Computed values

monoclinic HfO₂ was studied in DFT (PBEsol) (remark: doubtful), where its shortest interatomic distance involving Hf equals 2.033 Å.